Computed values

r2SCAN-D4//ωB97X-D3(BJ) gives the gas-phase ion-pair formation e⁻ + IrCp(CO)(NCMe) → IrCp(CO)⁻ + MeCN⁺ + e⁻ (NCMe: acetonitrile) (remark: not checked against measurements) a thermochemical threshold energy at 0 K of 11.75 eV.

r2SCAN+rVV10//rev-vdW-DF2 gives Al(CH₃)Cl₂(a) → AlCl₂(a) + CH₃(a) on the molybdenum (110) surface (remark: the same calculation in rev-vdW-DF2 missed its lab check; no saddle, as the path falls straight to the products; a reactant or product has no intact minimum; further bonds break past the saddle) an energy of the proposed path's top relative to the gas-phase reactant of -2.03 eV.

PBEsol gives HfO₂:La,F (Pbcn, La cation fraction 12.5%, F anion fraction 6.25%) (stress-free, Hf₂₈La₄O₆₀F₄ SQS supercell, one configuration) (remark: not checked against measurements) an energy relative to the polar Pca21 phase of 37.7 meV per formula unit.

transition-state theory on r2SCAN+rVV10 predicts that RuO4 adsorbed on a full inhibitor layer of pivalic acid (bound by tBuCOOH → C5H9O2* + ½ H2; 3.4 per nm²) on clean Cu(111) surface (1.48 nm² supercell, gas pressure 10 Pa) (remark: not checked against measurements; the inhibitors move aside, over an unknown barrier; with estimated vibrations) has a log10 of the equilibrium fractional coverage by the intact molecule, ignoring reactions (250 °C) of 0.0.

LC-ωPBE gives an N DB with two Si back bonds near the Si₂N₂O/(001) Si interface (0.9 Å into the amorphous Si2N2O from interface 1, total charge 0, reaction: N• + H2 → N-H + H) (remark: one path at one site in one model; the dangling bond's spin starts on another atom; the released atom ends up bonded, not free; an end point may not be fully relaxed; more than one step, with one saddle converged; not checked against measurements) a forward barrier of 1.08 eV.

PBE0-D3(BJ)//ωB97X-D3(BJ) predicts that the gas-phase dissociative ionization e⁻ + Hf(OMe)4(PH3) → Hf(OMe)3(PH3) + OCH3⁺ (rearranged) + 2 e⁻ (remark: not checked against measurements) has a thermochemical threshold energy at 0 K of 12.10 eV.

HSE06 ΔSCF on r2SCAN+rVV10 geometries gives a Cl atom (bonded to Si of the surface; one of 2 alike) of reacted Cl2 (split into 2 × Cl (on Si)) on Si(100)-(2×1), with one F on each dimer atom (coverage 0.85 per nm²) (remark: not checked against measurements; other products may be lower) a core-level Cl 2p3/2 binding-energy shift (relative to Cl bonded to Cl in gaseous Cl2) of -2.45 eV.

r2SCAN-D4/SMD//B3LYP-D4 predicts that the aqueous cleavage of the Si-Ge bond of Si(OSiH3)2(GeH3)-GeH3 (a cluster model of SiGe under its native oxide) by HF (3 further explicit waters, etchant at 1 mol/L, associative path) (remark: this method missed its lab check; in ωB97M-V/SMD it lies below a neighboring minimum, so is no barrier from that side) has a Gibbs energy of the third transition state relative to the separated reactants (H transfer, 25 °C) of 25.6 kJ/mol.

ωB97M-V//r2SCAN+rVV10 gives the reaction In(hfac)3* + 3 H* (on O) → In vacancy holding 3 H + In(hfac)3(g) at a top In atom (originally bonded to 5 O) on clean In₂O₃(111) surface of the bixbyite phase (lateral cell area of 1.78 nm²) (remark: not checked against measurements; a state may be metastable; crowded by its periodic images) a desorption energy of the etch product of 4.19 eV.

TASK on r2SCAN+rVV10 geometries gives a ferroelectric Pca2_1 Hf₀.₅Zr₀.₅O₂(111) film sandwiched between Ru(0001) electrodes under short-circuit conditions (6 cation planes thick, ordered alloy, hcp Ru strained to fit the film, abrupt single-domain model, polarization counted from cubic fluorite, with Si in place of all the outermost cations at its top interface) (remark: not checked against measurements; such voltages were far off in lab checks, mostly with the wrong sign) a built-in voltage (top electron barrier minus bottom, at zero displacement field) of 0.11 V.

optB88-vdW//rev-vdW-DF2 gives CN_ad → Cad + N_ad on the (211) surface of Ir (remark: not checked against measurements) a reaction energy (each species adsorbed separately) of -0.16 eV.

optB88-vdW//r2SCAN+rVV10 predicts that HfCl4 adsorbed on a full inhibitor layer of aniline (bound by aniline + OH* → C6H6N* + H2O; 4.2 per nm²) on Cu2O(100) with 5.6 bridging OH per nm² (a model of copper's native oxide) (1.43 nm² cell) (remark: not checked against measurements; the adsorbed precursor has a lower state, perhaps behind a barrier) has a molecular adsorption energy (negative if bound) of -0.54 eV.

scalar-relativistic r2SCAN gives the Zr + Xe system (two neutral atoms in free space) (lowest state found, impact parameter b = 0, vs. Ecm) (remark: not checked against measurements; r2SCAN's free Zr atom has a configuration that isn't the lowest in CCSD(T)) a distance of closest approach (at 1 eV) of 2.502 Å, a distance of closest approach (at 3 eV) of 2.251 Å, a distance of closest approach (at 10 eV) of 1.932 Å, a distance of closest approach (at 30 eV) of 1.619 Å and a distance of closest approach (at 100 eV) of 1.278 Å.

scalar-relativistic ωB97M-V predicts that the Mn + Te system (two neutral atoms in free space) (zero of energy at infinitely separated atoms, lowest electronic state obtained) (remark: not checked against measurements) has an interaction energy (1.3 Å apart) of 47.45 eV, an interaction energy (1.4 Å apart) of 31.00 eV, an interaction energy (1.5 Å apart) of 20.15 eV, an interaction energy (1.6 Å apart) of 12.62 eV, an interaction energy (1.8 Å apart) of 3.970 eV and an interaction energy (2 Å apart) of 0.131 eV.

PBEsol gives P randomly substituted for Si in WSi₂ (I4/mmm, No. 139) (5% of Si sites, equivalent to 3.2 per 100 total lattice sites) a root-mean-square displacement of the atoms from their lattice sites of 0.02 Å and a largest principal strain against the perfect crystal at equal volume (in any cell, uncertain by up to 2 points) of 0.1 %.

ωB97M-V//ωB97X-D3(BJ) gives the gas-phase dissociative electron attachment e⁻ + WOF4(NHMe2) → WOF4⁻ + HNMe2 (remark: not checked against measurements) a thermochemical threshold energy at 0 K of -1.25 eV.